{"formula": "Ba2Sr2SbBiO", "sg": "Cm", "case": "2 + 2 superlattice", "xc": "HSE06", "mean distance from Ba to its nearest neighbour [Å]": 2.860, "mean distance from Sr to its nearest neighbour [Å]": 2.703}